{"compound": "cubic yttrium(III) oxide", "system": "yttrium-site vacancy, charge 0, spin 1/2, on the Y site with 6 O at a mean 2.28 Å, about C2 symmetry, nucleus: Y with 6 O at 2.23 to 2.35 Å, 5.02 Å from the atom with the most spin, mean of 2 alike", "method": "hybrid DFT (HSE06)", "remark": "the isotropic part lacks core polarization", "⁸⁹Y principal hyperfine coupling constant (smallest in magnitude) [MHz]": -0.58, "⁸⁹Y hyperfine A-tensor eigenvalue of second-largest magnitude [MHz]": -0.59, "largest-magnitude principal value of the ⁸⁹Y hyperfine tensor [MHz]": -1.10}